Computed values

Calculations on an O atom (bonded to 2 In and 1 Ga; 2.44 Å from the defect) at an O vacancy holding one H (charge -1; as H on metal; the missing O was bonded to 2 In, 1 Ga and 1 Zn; nearest metals In at 1.7 Å, Zn at 2.2 Å, Ga at 2.3 Å, In at 3.1 Å and Ga at 3.4 Å) in non-crystalline In–Ga–Zn oxide with [In]:[Ga]:[Zn] = 2:3:1 with HSE06 on r2SCAN geometries (remark: such values missed their lab check; a learned potential made the glass; it may ionize in a larger cell; metals trap two of the electrons, and in HSE06 such forms are almost never as stable as charge +1) yield a ¹⁷O C_Q of 5.74 MHz.

With HSE06 on r2SCAN geometries, we obtain for an O atom (bonded to 1 In, 1 Ga and 1 Zn; 3.17 Å from the defect) at an O vacancy (charge 0; the missing O was bonded to 1 In and 2 Ga; nearest metals Ga at 1.6 Å, Ga at 1.6 Å, In at 2.9 Å, Ga at 3.1 Å and Zn at 3.1 Å) in non-crystalline In–Ga–Zn oxide with [In]:[Ga]:[Zn] = 1:2:1 (remark: such values missed their lab check; a learned potential made the glass) a ¹⁷O C_Q of 5.48 MHz.

Calculations on an O atom (bonded to 2 In and 1 Ga; 3.00 Å from the defect) at interstitial H (charge -1; as a hydroxyl; nearest metals In at 2.6 Å, Zn at 2.6 Å, In at 2.7 Å, Ga at 2.8 Å and Ga at 3.0 Å) in non-crystalline In–Ga–Zn oxide with [In]:[Ga]:[Zn] = 3:2:1 with r²SCAN (remark: such values missed their lab check; a learned potential made the glass; it may ionize in a larger cell; metals trap two of the electrons, and in HSE06 such forms are almost never as stable as charge +1; the sign means little, as η is near 1) yield a ¹⁷O C_Q of 5.18 MHz and a η_Q of 0.96.

With r²SCAN, we obtain for an O atom (bonded to 1 In and 2 Ga; 3.27 Å from the defect) at an O vacancy with one H 3.2 Å away (charge -1; as H on metal; the missing O was bonded to 3 Ga; the metals nearest to the vacant site are Ga at 1.6 Å, In at 1.8 Å, Ga at 2.1 Å, Ga at 3.1 Å and Ga at 3.4 Å) in amorphous indium gallium oxide with an atomic In:Ga ratio of 1:5 (remark: such values missed their lab check; a learned potential made the glass; metals trap two of the electrons, and in HSE06 such forms are almost never as stable as charge +1) a ¹⁷O C_Q of 4.92 MHz and a η_Q of 0.70.

Calculations on an O atom (bonded to 1 In and 3 Zn; 3.35 Å from the defect) at an O vacancy (charge 0; the missing O was bonded to 4 Zn; nearest metals Zn at 1.6 Å, Zn at 1.7 Å, Zn at 1.8 Å, Zn at 1.8 Å and Ga at 3.5 Å) in non-crystalline In–Ga–Zn oxide with [In]:[Ga]:[Zn] = 1:1:4 with r²SCAN (remark: such values missed their lab check; a learned potential made the glass) yield a ¹⁷O C_Q of -2.80 MHz and a η_Q of 0.86.

With LAK on r2SCAN geometries, we obtain for an O atom (bonded to 3 In and 1 Zn; 2.97 Å from the defect) at an O vacancy holding one H (charge -1; as H on metal; the missing O was bonded to 4 In; nearest metals In at 1.7 Å, In at 2.4 Å, In at 2.5 Å, In at 2.5 Å and Zn at 2.8 Å) in amorphous In-Zn oxide (In:Zn = 2:1) (remark: such values missed their lab check; a learned potential made the glass; it may ionize in a larger cell; metals trap two of the electrons, and in HSE06 such forms are almost never as stable as charge +1; includes a lasting rearrangement of the glass) a ¹⁷O C_Q of 1.67 MHz.

Calculations on an O atom (bonded to 1 In, 1 Ga and 2 Zn at 1.87 to 2.22 Å) in non-crystalline In–Ga–Zn oxide with [In]:[Ga]:[Zn] = 2:1:2 (quenched sample no. 7, free of defects) with HSE06 on r2SCAN geometries (remark: such values missed their lab check; a learned potential made the glass) yield a ¹⁷O C_Q of -4.22 MHz.

With LAK on r2SCAN geometries, we obtain for an O atom (bonded to 3 Ga; to 2 Ga and 1 Zn without the defect; 2.86 Å from the defect) at an O vacancy (charge 0; the missing O was bonded to 3 Ga; nearest metals Ga at 1.4 Å, Ga at 1.9 Å, Ga at 2.7 Å, Zn at 3.2 Å and Ga at 3.5 Å) in amorphous gallium zinc oxide with an atomic Ga:Zn ratio of 2:1 (remark: such values missed their lab check; a learned potential made the glass) a ¹⁷O C_Q of 4.88 MHz.

Calculations on an O atom (bonded to 1 In, 1 Ga and 1 Zn; 2.83 Å from the defect) at an O vacancy with one H 2.3 Å away (charge -1; as H on metal; the missing O was bonded to 3 In and 1 Ga; the metals nearest to the vacant site are In at 1.9 Å, In at 1.9 Å, Ga at 2.1 Å, In at 2.6 Å and Ga at 3.6 Å) in non-crystalline InGaZnO4 with HSE06 on r2SCAN geometries (remark: such values missed their lab check; a learned potential made the glass; it may ionize in a larger cell; metals trap two of the electrons, and in HSE06 such forms are almost never as stable as charge +1; the sign means little, as η is near 1) yield a ¹⁷O C_Q of -5.85 MHz.

With r²SCAN, we obtain for an O atom (bonded to 1 In and 3 Zn; 3.22 Å from the defect) at an O vacancy holding one H (charge +1; as H on metal; the missing O was bonded to 3 In and 2 Zn; nearest metals Zn at 1.9 Å, In at 2.1 Å, In at 2.5 Å, In at 2.7 Å and Zn at 2.7 Å) in amorphous indium zinc oxide with an atomic In:Zn ratio of 1:2 (remark: such values missed their lab check; a learned potential made the glass; the sign means little, as η is near 1) a ¹⁷O C_Q of -2.61 MHz and a η_Q of 0.92.

With HSE06 on r2SCAN geometries, we obtain for an O atom (bonded to 3 In and 1 Zn; 2.69 Å from the defect) at interstitial H (charge -1; as H on metal; nearest metals Zn at 1.7 Å, Zn at 1.7 Å, Zn at 2.5 Å, Zn at 2.7 Å and In at 3.0 Å) in non-crystalline In–Ga–Zn oxide with [In]:[Ga]:[Zn] = 2:1:3 (remark: such values missed their lab check; a learned potential made the glass; usually not the lowest form at this charge; includes a lasting rearrangement of the glass) a ¹⁷O C_Q of 3.80 MHz.

With r²SCAN, we obtain for an O atom (bonded to 4 In; to 3 In without the defect; 2.74 Å from the defect) at an O vacancy with one H 2.5 Å away (charge -1; as H on metal; the missing O was bonded to 2 In and 1 Ga; the metals nearest to the vacant site are In at 1.4 Å, Ga at 1.6 Å, In at 2.2 Å, In at 3.2 Å and In at 3.5 Å) in non-crystalline In–Ga–Zn oxide with [In]:[Ga]:[Zn] = 10:1:1 (remark: such values missed their lab check; a learned potential made the glass; metals trap two of the electrons, and in HSE06 such forms are almost never as stable as charge +1) a ¹⁷O C_Q of 1.73 MHz and a η_Q of 0.89.